According to r2SCAN+U with independent particles and HSE06's gap, at 589 nm, AlFeO₅Ti (Cmc2₁, No. 36) (gap: HSE06, wavelength: 589, thickness: 500) has a refractive index at 589 nm, if that lies below the direct gap of 2.13 and a birefringence at 589 nm, if that lies below the direct gap of 0.104.
According to r2SCAN with independent particles and HSE06's gap, at 589 nm, GeO₈Ti₃ (C222, No. 21) (gap: HSE06, wavelength: 589, thickness: 500) has a refractive index at 589 nm, if that lies below the direct gap of 2.276 and a birefringence at 589 nm, if that lies below the direct gap of 0.010.
According to r2SCAN with independent particles and HSE06's gap, at 589 nm, takedaite (B₂Ca₃O₆) (gap: HSE06, wavelength: 589, thickness: 500) has a refractive index at 589 nm, if that lies below the direct gap of 1.73 and a birefringence at 589 nm, if that lies below the direct gap of 0.094.
At the r2SCAN with independent particles and r2SCANh's gap, at 589 nm level, B₃Bi₂Na₃O₉ (P2₁/c, No. 14) (gap: own, wavelength: 589, thickness: 500) shows a refractive index at 589 nm, if that lies below the direct gap of 1.89 and a birefringence at 589 nm, if that lies below the direct gap of 0.149.
According to r2SCAN+rVV10 with independent particles and r2SCAN+rVV10's gap, at 589 nm, InNb₃O₉ (P2₁, No. 4) (gap: own, wavelength: 589, thickness: 500) has a refractive index at 589 nm, if that lies below the direct gap of 2.53 and a birefringence at 589 nm, if that lies below the direct gap of 0.020.
At the r2SCAN with independent particles and HSE06's gap, at 589 nm level, La₂O₅Zn₂ (Pnma, No. 62) (gap: HSE06, wavelength: 589, thickness: 500) shows a refractive index at 589 nm, if that lies below the direct gap of 2.06 and a birefringence at 589 nm, if that lies below the direct gap of 0.036.
According to r2SCAN+U with independent particles and HSE06's gap, at 589 nm, hexagonal FeInO₃ (P6₃/mmc, No. 194) (gap: HSE06, wavelength: 589, thickness: 200) has a refractive index at 589 nm, if that lies below the direct gap of 2.20 and a birefringence at 589 nm, if that lies below the direct gap of 0.039.
According to r2SCAN+rVV10 with independent particles and HSE06's gap, at 589 nm, AlAsSZn (R3m, No. 160) (gap: HSE06, wavelength: 589, thickness: 500) has a refractive index at 589 nm, if that lies below the direct gap of 2.721 and a birefringence at 589 nm, if that lies below the direct gap of 0.005.
At the r2SCAN with independent particles and r2SCANh's gap, at 589 nm level, SnWO4 (Pnna) (gap: own, wavelength: 589, thickness: 500) shows a refractive index at 589 nm, if that lies below the direct gap of 2.72 and a birefringence at 589 nm, if that lies below the direct gap of 0.324.
At the r2SCAN with independent particles and G0W0's gap, at 589 nm level, Ca₄H₁₄Mg₃ (P6̄2m, No. 189) (gap: G0W0, wavelength: 589, thickness: 500) shows a refractive index at 589 nm, if that lies below the direct gap of 1.88 and a birefringence at 589 nm, if that lies below the direct gap of 0.050.
At the r2SCAN with independent particles and HSE06's gap, at 589 nm level, alpha-BLi₃N₂ (gap: HSE06, wavelength: 589, thickness: 500) shows a refractive index at 589 nm, if that lies below the direct gap of 1.96 and a birefringence at 589 nm, if that lies below the direct gap of 0.119.
At the r2SCAN with independent particles and G0W0's gap, at 589 nm level, rutile O₂Sn (gap: G0W0, wavelength: 589, thickness: 500) shows a refractive index at 589 nm, if that lies below the direct gap of 1.94 and a birefringence at 589 nm, if that lies below the direct gap of 0.075.
According to r2SCAN with independent particles and HSE06's gap, at 589 nm, BaCuS₃Y (Cmcm, No. 63) (gap: HSE06, wavelength: 589, thickness: 500) has a refractive index at 589 nm, if that lies below the direct gap of 2.537 and a birefringence at 589 nm, if that lies below the direct gap of 0.085.
According to r2SCAN with independent particles and HSE06's gap, at 589 nm, Li₂O₇W₂ (P1̄, No. 2) (gap: HSE06, wavelength: 589, thickness: 500) has a refractive index at 589 nm, if that lies below the direct gap of 2.027 and a birefringence at 589 nm, if that lies below the direct gap of 0.115.
According to r2SCAN+U with independent particles and HSE06's gap, at 589 nm, AgCu₆Mo₅O₂₄V (P1, No. 1) (gap: HSE06, wavelength: 589, thickness: 30) has a refractive index at 589 nm, if that lies below the direct gap of 2.26 and a birefringence at 589 nm, if that lies below the direct gap of 0.158.
At the r2SCAN with independent particles and HSE06's gap, at 589 nm level, pyrochlore Y2Ti2O7 (Fd-3m) (gap: HSE06, wavelength: 589, thickness: 500) shows a refractive index at 589 nm, if that lies below the direct gap of 2.24 and a birefringence at 589 nm, if that lies below the direct gap of 0.000.
According to r2SCAN with independent particles and G0W0's gap, at 589 nm, F₇KSnZr (Pmna, No. 53) (gap: G0W0, wavelength: 589, thickness: 500) has a refractive index at 589 nm, if that lies below the direct gap of 1.55 and a birefringence at 589 nm, if that lies below the direct gap of 0.015.
According to r2SCAN+U with independent particles and HSE06's gap, at 589 nm, MnO₆PtTe (P3̄1c, No. 163) (gap: HSE06, wavelength: 589, thickness: 200) has a refractive index at 589 nm, if that lies below the direct gap of 2.34 and a birefringence at 589 nm, if that lies below the direct gap of 0.241.
According to r2SCAN with independent particles and HSE06's gap, at 589 nm, NaLuGeO4 (Pnma) (gap: HSE06, wavelength: 589, thickness: 500) has a refractive index at 589 nm, if that lies below the direct gap of 1.753 and a birefringence at 589 nm, if that lies below the direct gap of 0.026.
At the r2SCAN+rVV10 with independent particles and HSE06's gap, at 589 nm level, CaGa₂O₈Si₂ (P1̄, No. 2) (gap: HSE06, wavelength: 589, thickness: 500) shows a refractive index at 589 nm, if that lies below the direct gap of 1.64 and a birefringence at 589 nm, if that lies below the direct gap of 0.026.
At the r2SCAN with independent particles and HSE06's gap, at 589 nm level, Mg₂Te₃Zn (Cc, No. 9) (gap: own, wavelength: 589, thickness: 500) shows a refractive index at 589 nm, if that lies below the direct gap of 2.59 and a birefringence at 589 nm, if that lies below the direct gap of 0.012.
At the r2SCAN+U with independent particles and HSE06's gap, at 589 nm level, TiV2O4 (Fd-3m) (gap: HSE06, wavelength: 589, thickness: 30) shows a refractive index at 589 nm, if that lies below the direct gap of 2.99 and a birefringence at 589 nm, if that lies below the direct gap of 0.122.
According to r2SCAN+U with independent particles and HSE06's gap, at 589 nm, CoO₅Ti₂ (Cmcm, No. 63) (gap: HSE06, wavelength: 589, thickness: 500) has a refractive index at 589 nm, if that lies below the direct gap of 2.30 and a birefringence at 589 nm, if that lies below the direct gap of 0.132.
At the r2SCAN with independent particles and HSE06's gap, at 589 nm level, Sr(IO₃)₂·H₂O (P2₁/c, No. 14) (gap: HSE06, wavelength: 589, thickness: 500) shows a refractive index at 589 nm, if that lies below the direct gap of 1.843 and a birefringence at 589 nm, if that lies below the direct gap of 0.080.
According to r2SCAN+rVV10 with independent particles and HSE06's gap, at 589 nm, Ge2SeS2 (Cc) (gap: HSE06, wavelength: 589, thickness: 500) has a refractive index at 589 nm, if that lies below the direct gap of 2.822 and a birefringence at 589 nm, if that lies below the direct gap of 0.622.
At the r2SCAN with independent particles and r2SCANh's gap, at 589 nm level, HoKO₂ (R3̄m, No. 166) (gap: own, wavelength: 589, thickness: 500) (remark: 4f levels left out) shows a refractive index at 589 nm, if that lies below the direct gap of 1.84 and a birefringence at 589 nm, if that lies below the direct gap of 0.077.
According to r2SCAN with independent particles and HSE06's gap, at 589 nm, O₆ThTi₂ (C2/c, No. 15) (gap: HSE06, wavelength: 589, thickness: 500) has a refractive index at 589 nm, if that lies below the direct gap of 2.239 and a birefringence at 589 nm, if that lies below the direct gap of 0.138.
At the r2SCAN with independent particles and r2SCANh's gap, at 589 nm level, Ba3ZnTiWO9 (P3m1) (gap: own, wavelength: 589, thickness: 500) shows a refractive index at 589 nm, if that lies below the direct gap of 2.233 and a birefringence at 589 nm, if that lies below the direct gap of 0.038.
At the r2SCAN+rVV10 with independent particles and HSE06's gap, at 589 nm level, γ-CuI (gap: HSE06, wavelength: 589, thickness: 500) shows a refractive index at 589 nm, if that lies below the direct gap of 2.42 and a birefringence at 589 nm, if that lies below the direct gap of 0.000.
According to r2SCAN with independent particles and HSE06's gap, at 589 nm, B₂KO₆Sb (Cc, No. 9) (gap: HSE06, wavelength: 589, thickness: 500) has a refractive index at 589 nm, if that lies below the direct gap of 1.68 and a birefringence at 589 nm, if that lies below the direct gap of 0.085.
At the r2SCAN with independent particles and r2SCANh's gap, at 589 nm level, BiInO₃ (Pna2₁, No. 33) (gap: own, wavelength: 589, thickness: 500) shows a refractive index at 589 nm, if that lies below the direct gap of 2.343 and a birefringence at 589 nm, if that lies below the direct gap of 0.074.
At the r2SCAN+U with independent particles and HSE06's gap, at 589 nm level, stoiberite (Cu₅O₁₀V₂) (gap: HSE06, wavelength: 589, thickness: 30) shows a refractive index at 589 nm, if that lies below the direct gap of 2.35 and a birefringence at 589 nm, if that lies below the direct gap of 0.130.